At the r²SCAN level, Na3F2Cl (P-3m1) shows a conduction-band effective mass of 0.54 m0. At the r²SCAN level, CaGa₂As₂O₇ (R32, rhombohedral) shows a conduction-band effective mass of 1.52 m0. At the SOGGA level, Sr₂AuP (Fm-3m, cubic) shows a conduction-band effective mass of 0.13 m0. At the HSE06 level, CdB₂TiO₆ (R-3, rhombohedral) shows a conduction-band effective mass of 1.94 m0.